First-principles data

Task: estimate the r²SCAN on r²SCAN+rVV10 geometries result for a surface Ru atom (bonded to H and 9 Ru, and to Si of the adsorbate; 0.1 Å above the adsorbate-free surface's top heavy atom; one of 3 alike) beside reacted SiH3(NiPr2) (split into C6H14NSi (on Ru) and 3 × H (on Ru)) on clean (0001) surface of ruthenium (adsorbate coverage of 0.99 per nm²) (remark: other products may be lower).
Answer: net Bader charge of the ruthenium atom in the ground state -0.19 e and Ru Bader charge (core-hole state, incl. hole charge) -0.47 e